Ge$_{2}$Sc$_{2}$Te$_{5}$ [P$\bar{3}$m1, #164] by rev-vdW-DF2 → ΔE$_{f}$ -0.69 eV atom⁻¹
ZrTaCSi [R3m, #160] by SevenNet-0 (machine-learned potential) → ΔE$_{f}$ -0.69 eV atom⁻¹
SrCaVO4 [I4mm] by DFT-PBEsol → ΔE$_{f}$ -2.89 eV atom⁻¹
NiNb$_{2}$O$_{6}$ [P$\bar{1}$, #2] by vdW-DF-C09 (remark: doubtful: it includes the strain energy of another functional's geometry) → ΔE$_{f}$ -2.36 eV atom⁻¹
WTaSeTe$_{3}$ [P3m1, #156] by PBE+D3(BJ) → ΔE$_{f}$ -0.27 eV atom⁻¹
ScGa3B3 [R3m] by DFT-PBEsol → ΔE$_{f}$ 0.27 eV atom⁻¹
CoCu [P-6m2] by DFT-PBEsol → ΔE$_{f}$ 0.16 eV atom⁻¹
MnFe2Pd3 [P2/m] by PET-OMat-S (machine-learned potential) → ΔE$_{f}$ -0.10 eV atom⁻¹